{"formula": "ScTaMo4", "sg": "F-43m", "xc": "SCAN", "density of states within about 0.4 eV of the Fermi level [states/eV per atom]": 0.525}
{"formula": "ordered Ta0.6Nb0.4C", "sg": "C2/m", "xc": "r2SCAN meta-GGA", "density of states within about 0.4 eV of the Fermi level [states/eV per atom]": 0.313}